Simulation summary

crystal & symmetry & method & DOS near E_F (about ±0.4 eV) [states/eV per atom] \\
\hline
Mo2ReS8Sn & Pm & HSEsol & 0.207 \\
Co4NiSi9W & R3m & r²SCAN+rVV10 & 0.304 \\